Calculated properties

[optB88-vdW//rev-vdW-DF2] the reaction COOH* → CO2* + H* on Al/Ni-terminated NiAl(110) (remark: the same calculation in rev-vdW-DF2 missed its lab check): E_a from the adsorbed reactant = 0.96 eV